Sn₂Mg₂S₃Se (No. 25); AM05 (remark: doubtful: the gap is so narrow that the bands may be inverted); electron band mass: 0.47 m0
Mg₂CdZn₂O₅ (No. 44); HLE16; electron band mass: 0.46 m0
SnHf4O9 (C2); AK13 (remark: doubtful); electron band mass: 2.37 m0
Al₂TeSe₄ (No. 87); LDA (remark: doubtful); electron band mass: 1.10 m0
VIrGe (No. 216); LAK; electron band mass: 0.46 m0
In₅AsSb₄ (No. 82); HSE06 (remark: doubtful: the gap is so narrow that the bands may be inverted); electron band mass: 0.02 m0
SnGe₃STe₃ (No. 6); r²SCAN (remark: doubtful: the gap is so narrow that the bands may be inverted); electron band mass: 0.16 m0
CaAlAsO (P63mc); PBEsol; electron band mass: 0.31 m0
K₃NbS₄ (No. 217); r2SCAN+rVV10; electron band mass: 1.06 m0
In₂AuAlSb₂P₂ (No. 1); r²SCAN; electron band mass: 0.12 m0
SrHg₃F₈ (No. 221); PBEsol; electron band mass: 0.38 m0
Ga₆N₅P (No. 157); r²SCAN; electron band mass: 0.17 m0
Zn₆S₃Te₂Se (No. 5); LDA; electron band mass: 0.11 m0
GaAl₂PAs₂ (No. 119); vdW-DF3-opt1 (remark: doubtful); electron band mass: 0.14 m0
KLiSe (No. 62); r2SCAN+rVV10; electron band mass: 0.29 m0
YSeF (No. 186); PBEsol; electron band mass: 1.09 m0
KMgAsCl₆ (No. 149); LDA; electron band mass: 1.40 m0
InGa₃Al₂Sb₆ (No. 25); r²SCAN (remark: doubtful); electron band mass: 0.13 m0
InAlB₂P₄ (No. 25); r²SCAN (remark: doubtful); electron band mass: 0.49 m0
NaRbTe (No. 216); PBEsol; electron band mass: 0.26 m0
LiCdSBr (No. 156); PBEsol; electron band mass: 0.20 m0
BeMg₃S₃Se (No. 160); LDA (remark: doubtful); electron band mass: 0.42 m0
Sr₂Y₂AgAuSe₂Te₄ (No. 38); HLE16; electron band mass: 0.76 m0
Zn₄Al₃GaAs₄O₄ (No. 1); HSE06; electron band mass: 0.16 m0
Li₂AcAlTeSe₂S (No. 1); r²SCAN (remark: doubtful); electron band mass: 0.72 m0
Al₂Tl₂OSe₃ (No. 156); HSE06; electron band mass: 0.28 m0
CaPbWO₆ (No. 149); AM05; electron band mass: 0.50 m0
MgAlNS (P4/mmm); TASK; electron band mass: 0.20 m0
BeZn3SeTe3 (R3m); PBEsol; electron band mass: 0.16 m0
Sn₂PbSiO₈ (No. 35); r2SCAN-L; electron band mass: 0.19 m0
Cs₃At₂IBr₃Cl₃ (No. 8); PBEsol; electron band mass: 0.75 m0
NaPt₂Te₃ (No. 166); r²SCAN; electron band mass: 0.26 m0